the Σ13 (320)[001] symmetric tilt grain boundary in rock-salt MgO
functional: r2SCAN meta-GGA
minimum Mg-Mg distance: 2.75 Å
d_min(Mg-O): 1.93 Å
minimum O-O distance: 2.77 Å